At the BLYP level, MnCo₂NiB₂ (#8) shows a density of states within about 0.2 eV of the Fermi energy of 0.998 states/eV per atom, a DOS spin polarization near EF of -23.38 % and a maximum spin magnetic moment on a single atom of 1.972 μB.
At the DFT (PBE) level, CoNi₂Cu (#10) (-2.4% axial strain along [010] at fixed cross-section) shows a density of states within about 0.2 eV of the Fermi energy of 1.245 states/eV per atom, a mean Fermi speed of 2.491 10⁵ m/s, a DOS spin polarization near EF of -70.51 % and a maximum spin magnetic moment on a single atom of 1.646 μB.